First-principles data

compound & system & theory & remark & forward energy barrier [eV] \\
\hline
dangling bond of O3≡Si• type near the SiO2/Si0.75Ge0.25(110) interface (Si0.75Ge0.25 strained to Si) & 4.3 Å into the amorphous SiO2 from interface 2, total charge 0, reaction: Si-H + NH3 → Si-NH2 + H2 & RPBE & one path at one site in one model; an end point may not be fully relaxed; may include a change elsewhere in the stack; more than one step, with one saddle converged; the path dips below its start; the reactants have a lower arrangement; not checked against measurements & 0.81 \\